Simulation summary

hybrid DFT (HSE06) predicts that rock-salt BaS (Fm-3m) has a theoretical minimum direct band gap of 3.167 eV. In experiments on BaS (Fm-3m), the smallest direct gap is 3.94 eV (NaCl structure, 2 K, at X). DFT (r2SCAN) predicts that a (001)-oriented surface of epsilon-FeSi (8.9 Å film) (remark: doubtful) has a work function φ of 4.60 eV. DFT (LDA) predicts that a (001)-oriented surface of BiS2 (C2/m, monoclinic) (13.2 Å film) has a theoretical minimum direct band gap of 1.243 eV. DFT-PBEsol gives SiMoN2 (P3m1, trigonal) a near-Fermi-level density of states (DOS, window half-width ≈ 0.4 eV) of 0.132 states/eV per atom. PBE+D3(BJ) gives a 2D form of AlCl3 (C2/m, monoclinic) (3 layers) a conduction band minimum below the vacuum level of 2.56 eV. HSEsol gives a Zn substitutional on Bi in a sheet of Bi2Te3 (12.5% Zn) a theoretical widest gap in the density of states around E_F of 1.311 eV and a theoretical occupied-unoccupied gap of 0.000 eV. DFT (LDA) predicts that a Si substitutional on P in ordered GaP0.2As0.8 (R3m, rhombohedral) (1 in 4) has a theoretical widest gap in the density of states around E_F of 0.573 eV and a theoretical occupied-unoccupied gap of 0.000 eV. In experiments on GaP0.2As0.8 (alloy, F-43m), the band gap is 1.67 eV (polycrystal, 1e+17 carriers per cm³, 300 K, direct, electroreflectance). DFT (LDA) gives GeCr2SiTe6 (R3, rhombohedral) a maximum site-projected spin moment of 2.716 μB. DFT-PBE predicts that a (110) film of In (about 10 Å thick, with Au for the outermost In) has a near-Fermi-level density of states (DOS, window half-width ≈ 0.2 eV) of 0.333 states/eV per atom. DFT-PBE gives a (110) surface slab of TiZn (about 9 Å thick, with Pd for the outermost Zn) a work function φ of 4.17 eV. DFT-PBEsol gives the (100) surface of TiVO4 (I-4m2) (3.7 Å film) a work function φ of 4.73 eV. DFT (r2SCAN) gives a Br substitutional on S (site 3 of 5) in ordered CdS0.625Se0.375 (P3m1, trigonal) (1 in 15) a lattice parameter a of 4.248 Å, a c of 27.74 Å, an avg. dopant–NN distance (4 neighbors) of 2.894 Å and an atomic volume change ΔΩ/Ω_0 of 1.724 %.